First-principles data

Compound, Case, Functional, Remark, Result
amorphous In-Ga oxide (In:Ga = 1:5), "Ga atom (bonded to 4 O; 3.89 Å from the defect) at interstitial H (charge +1; as a hydroxyl; nearest metals Ga at 2.3 Å, Ga at 2.6 Å, Ga at 2.8 Å, Ga at 2.8 Å and Ga at 2.8 Å)", LAK on r²SCAN geometries, such values missed their lab check; a learned potential made the glass, ⁷¹Ga C_Q 17.3 MHz
amorphous Ga-Zn mixed oxide with a molar Ga-to-Zn ratio of 5:1, "Ga atom (bonded to 4 O; to 5 O without the defect; 2.41 Å from the defect) at an O vacancy (charge +2; the missing O was bonded to 3 Ga; nearest metals Ga at 2.2 Å, Ga at 2.4 Å, Ga at 2.5 Å, Ga at 2.5 Å and Ga at 2.8 Å)", r²SCAN, such values missed their lab check; a learned potential made the glass; includes a lasting rearrangement of the glass, ⁷¹Ga C_Q 12.0 MHz; ηQ 0.86
Ga2O3 (amorphous), "Ga atom (with a share of the trapped electrons; neighbours O at 1.89, 1.95 and 2.00 Å; nearest metal Ga at 2.48 Å; 1.83 Å from the defect) at an O vacancy holding one H (charge -1; as H on metal; the missing O was bonded to 3 Ga; nearest metals Ga at 1.5 Å, Ga at 1.8 Å, Ga at 2.2 Å, Ga at 3.3 Å and Ga at 3.4 Å)", LAK on r²SCAN geometries, "such values missed their lab check; a learned potential made the glass; metals trap two of the electrons; the sign means little, as η is near 1", ⁷¹Ga C_Q -18.3 MHz; ηQ 0.96
amorphous Ga-Zn oxide (Ga:Zn = 2:1), "Ga atom (bonded to 4 O; 3.07 Å from the defect) at an O vacancy (charge 0; the missing O was bonded to 2 Ga and 1 Zn; nearest metals Ga at 1.4 Å, Ga at 1.5 Å, Zn at 2.1 Å, Zn at 3.1 Å and Ga at 3.1 Å)", LAK on r²SCAN geometries, such values missed their lab check; a learned potential made the glass, ⁷¹Ga C_Q -11.2 MHz
a-InGaZnO (In:Ga:Zn = 1:4:1), "Ga atom (bonded to 4 O; 3.84 Å from the defect) at an O vacancy (charge 0; the missing O was bonded to 1 In and 3 Ga; nearest metals Ga at 1.5 Å, Ga at 2.0 Å, Ga at 2.4 Å, In at 2.5 Å and Ga at 3.2 Å)", HSE06 on r²SCAN geometries, such values missed their lab check; a learned potential made the glass, ⁷¹Ga C_Q 14.2 MHz
amorphous In-Ga oxide (In:Ga = 1:2), "Ga atom (bonded to 4 O at 1.79 to 1.89 Å), defect-free, quenched sample 3", r²SCAN, such values missed their lab check; a learned potential made the glass, ⁷¹Ga C_Q -16.6 MHz; ηQ 0.35